At the r2SCAN+D4 level, rhombohedral Si5Te6 (R-3m) shows a bulk modulus of 40 GPa.
According to r²SCAN, monoclinic CrFe2As6 (P2/m) has a largest atomic moment of 2.48 μB, a magnetisation of 0.00 T, a size of the spin polarisation at Fermi level of 0.00 % and a lead of parallel spins over the best other order of -61 meV per magnetic atom.